optB88-vdW predicts that a sheet of zirconium triselenide (P2_1/m, monoclinic) (2-layer) has a work function of 5.37 eV.
r²SCAN gives the (110) surface of VPtNi (Pmmm) (6.4 Å film) a work function of 5.07 eV.
GGA-PBE predicts that a (0001) film of elemental antimony (~11 Å thick, outermost Sb replaced by As) has a work function of 4.97 eV.
r²SCAN predicts that the (110) surface of Ti2HfCN2 (I4/mmm) (8.9 Å film) has a work function of 2.96 eV.
revPBE predicts that the (100) surface of RhTe2 (Pnnm) (13.5 Å film) has a work function of 4.46 eV.
GGA-PBEsol predicts that the (110) surface of Ni2Pt3Co (P4/mmm, tetragonal) (film thickness 3.8 Å) has a work function of 5.48 eV.
DFT-LDA gives the (001) surface of ordered W0.5Mo0.5 (P2_1/m, monoclinic) (film thickness 15.6 Å) a work function of 4.46 eV.
rev-vdW-DF2 predicts that a sheet of GeBi2S2Te2 (R3m) (2 layers) (remark: doubtful) has a work function of 5.52 eV.
GGA-PBE predicts that the (110) surface of CsCl-type iron rhodium (film thickness 17.0 Å) has a work function of 4.76 eV.
RPBE predicts that a (001) film of W (about 8 Å thick, with Mo for the outermost W) has a work function of 4.08 eV.
GGA-PBE predicts that the (10-10) surface of FePd (R-3m) (6.3 Å film) has a work function of 4.71 eV.
optB88-vdW gives the (100) surface of PtPdSi (C2/m) (13.1 Å film) a work function of 4.84 eV.
r²SCAN gives the (010) surface of AgCu2Sn (P21/m) (4.3 Å film) a work function of 4.55 eV.
GGA-PBEsol predicts that the (001) surface of CuAl2 (C2/m, monoclinic) (film thickness 18.0 Å) has a work function of 4.44 eV.
PBE+D3(BJ) gives a sheet of MoSnS4 (C2/m, monoclinic) (2-layer) a work function of 5.89 eV.
GGA-PBEsol gives the (010) surface of Ta3Hf2C5 (Immm, orthorhombic) (film thickness 9.0 Å) a work function of 3.65 eV.